First-principles data

Q: What does GGA-PBEsol give for AuInO2 (R-3m) (-3% uniaxial strain along [11-20])?
A: The D(E) averaged from about 0.2 eV below to about 0.2 eV above EF is 0.146 states/eV per atom, the strain energy per atom is 5.500 meV/atom, the σ (uniaxial, tension positive) is -3.801 GPa and the average band velocity magnitude at EF is 2.311 10⁵ m/s.

Q: What does optB88-vdW give for A15 Nb₃Sb (+1% biaxial strain parallel to (111))?
A: The D(E) averaged from about 0.2 eV below to about 0.2 eV above EF is 0.641 states/eV per atom.

Q: What does GGA-PBE give for Ag₂Cu₂Al (Immm)?
A: The D(E) averaged from about 0.2 eV below to about 0.2 eV above EF is 0.283 states/eV per atom.

Q: What does DFT-LDA give for WCrAs₂Cl₂ (P6̄m2)?
A: The D(E) averaged from about 0.2 eV below to about 0.2 eV above EF is 0.782 states/eV per atom, the spin polarization ratio near the Fermi energy is 5.83 % and the largest single-site spin moment (m_max) is 0.248 μB.

Task: estimate the GGA-PBEsol result for Mn₂Ni₃Au₃ (P4̄m2) (remark: doubtful).
Answer: D(E) averaged from about 0.2 eV below to about 0.2 eV above EF 0.320 states/eV per atom and spin polarization ratio near the Fermi energy 30.74 %

Q: What does GGA-PBE give for a two-dimensional structure of MoReS₄ (biaxial in-plane strain ε = +1.2%)?
A: The D(E) averaged from about 0.2 eV below to about 0.2 eV above EF is 0.588 states/eV per atom, the strain energy per atom is 2.316 meV/atom and the mean in-plane 2D stress (positive = tensile) is 0.948 N/m.

Q: What does GGA-PBEsol give for B2 RhAl (Pm3̄m)?
A: The D(E) averaged from about 0.2 eV below to about 0.2 eV above EF is 0.266 states/eV per atom and the average band velocity magnitude at EF is 5.692 10⁵ m/s.

Q: What does SCAN give for PtNi5 (Pmmm)?
A: The D(E) averaged from about 0.2 eV below to about 0.2 eV above EF is 1.171 states/eV per atom, the spin polarization ratio near the Fermi energy is -71.19 % and the largest single-site spin moment (m_max) is 0.865 μB.

Task: estimate the GGA-PBEsol result for AuZn (Pm-3m) (on the lattice of MnZn).
Answer: D(E) averaged from about 0.2 eV below to about 0.2 eV above EF 0.209 states/eV per atom and average band velocity magnitude at EF 15.03 10⁵ m/s

Q: What does GGA-PBEsol give for Cu₂SiP₂ (Pmmm) (at a pressure of 20 GPa)?
A: The D(E) averaged from about 0.2 eV below to about 0.2 eV above EF is 0.301 states/eV per atom.

Task: estimate the GGA-PBEsol result for TaZrTi2Si4 (Pmmm).
Answer: D(E) averaged from about 0.2 eV below to about 0.2 eV above EF 0.570 states/eV per atom

Q: What does WC give for Zr₂PdNi (P4/mmm)?
A: The D(E) averaged from about 0.2 eV below to about 0.2 eV above EF is 1.192 states/eV per atom and the average band velocity magnitude at EF is 3.532 10⁵ m/s.

Task: estimate the vdW-DF result for SnHgSeTe (Pm) (remark: doubtful: the k-mesh, or the interpolation on it, may be too coarse).
Answer: D(E) averaged from about 0.2 eV below to about 0.2 eV above EF 0.361 states/eV per atom

Task: estimate the GGA-PBE result for GdZn₃ (Pmmm) (remark: not the ground state).
Answer: D(E) averaged from about 0.2 eV below to about 0.2 eV above EF 0.821 states/eV per atom, average band velocity magnitude at EF 4.244 10⁵ m/s, spin polarization ratio near the Fermi energy -14.07 % and largest single-site spin moment (m_max) 6.969 μB

Task: estimate the GGA-PBEsol result for Ag₃Cu₃SnBi (Pmm2).
Answer: D(E) averaged from about 0.2 eV below to about 0.2 eV above EF 0.259 states/eV per atom

Q: What does GGA-PBE give for AuBe5-type ZrNi₅ (F4̄3m) (-1.6% biaxial strain parallel to (111))?
A: The D(E) averaged from about 0.2 eV below to about 0.2 eV above EF is 1.145 states/eV per atom, the spin polarization ratio near the Fermi energy is -20.56 %, the largest single-site spin moment (m_max) is 0.247 μB, the strain energy per atom is 7.242 meV/atom and the direction-averaged in-plane stress σip (positive for tension) is -5.711 GPa.

Task: estimate the SCAN result for 1T-NbTe₂ (P3̄m1) (ε_biax = +3% in the (0001) plane, all other strains zero).
Answer: D(E) averaged from about 0.2 eV below to about 0.2 eV above EF 0.648 states/eV per atom and average band velocity magnitude at EF 4.443 10⁵ m/s

Task: estimate the GGA-PBE result for TaIrCoNi (Pmmm).
Answer: D(E) averaged from about 0.2 eV below to about 0.2 eV above EF 0.639 states/eV per atom, average band velocity magnitude at EF 2.755 10⁵ m/s, spin polarization ratio near the Fermi energy -45.34 % and largest single-site spin moment (m_max) 0.506 μB

Task: estimate the PBEsol+D3(BJ) result for tetragonal SnO.
Answer: D(E) averaged from about 0.2 eV below to about 0.2 eV above EF 0.089 states/eV per atom

Q: What does r2SCAN+rVV10 give for CuZr2 (C2/m)?
A: The D(E) averaged from about 0.2 eV below to about 0.2 eV above EF is 0.920 states/eV per atom.

Task: estimate the revPBE result for ordered PdGe₀.₅Si₀.₅ (Pmc2₁).
Answer: D(E) averaged from about 0.2 eV below to about 0.2 eV above EF 0.282 states/eV per atom

Q: What does GGA-PBE give for Tl2ZnHgBr6 (P4/mmm) (at 4.5 GPa)?
A: The D(E) averaged from about 0.2 eV below to about 0.2 eV above EF is 0.043 states/eV per atom.

Q: What does PBE+D3(BJ) give for TiMoSe3Te (P3m1)?
A: The D(E) averaged from about 0.2 eV below to about 0.2 eV above EF is 0.313 states/eV per atom.

Q: What does GGA-PBEsol give for NbMo (R-3m)?
A: The D(E) averaged from about 0.2 eV below to about 0.2 eV above EF is 0.886 states/eV per atom.